First-principles data

Task: estimate the DFT (r2SCAN) result for Zr4GeP (P4/mcc).
Answer: modulus of rigidity (G) 95.9 GPa, Young's modulus (Y) 232 GPa, Poisson's ratio ν 0.21, crystal density 6.74 g/cm3, bulk modulus B 134 GPa and universal anisotropy factor A$_{U}$ 0.10